Computed values

Q: What does r2SCAN meta-GGA give for TiCuSn4 (space group P4/mcc)?
A: The Fermi-level density of states is 0.46 per eV per atom.